DFT results

formula & symmetry & system & functional & remark & result \\
\hline
tungsten hemicarbide & P$\bar{3}$1m & rhodium impurity atoms dissolved, chemical potentials bounded by the elemental phases or spontaneous vacancy formation, competing compounds not considered & r²SCAN & this method missed its lab check & equilibrium activation energy of diffusion by W vacancies, from its most stable site (W-rich) 4.08 eV; equilibrium activation energy of diffusion by W vacancies, from its most stable site (C-rich) 4.04 eV \\
tungsten silicide & I4/mmm & iridium impurity atoms dissolved, chemical potentials bounded by the elemental phases or spontaneous vacancy formation, competing compounds not considered & PBEsol on r2SCAN geometries & the same calculation in r2SCAN missed its lab check; may not be converged with the cell's size; this route is in doubt & equilibrium activation energy of diffusion by W vacancies, from its most stable site (W-rich) 9.48 eV; equilibrium activation energy of diffusion by Si vacancies, from its most stable site (W-rich) 2.84 eV; equilibrium activation energy of diffusion by W vacancies, from its most stable site (Si-rich) 8.14 eV; equilibrium activation energy of diffusion by Si vacancies, from its most stable site (Si-rich) 5.52 eV \\